Simulation summary

Crystal  Symmetry  System  Theory  Result
SnSi₃  P3m1, trigonal  tin-site antimony, 1 out of 9  PBE0  largest on-site spin moment 0.038 Bohr magnetons
NiCu₂Al₃(10-10)  P-3m1, trigonal  3.6 Å thick film  DFT (PBEsol)  calculated band-gap energy 0.00 eV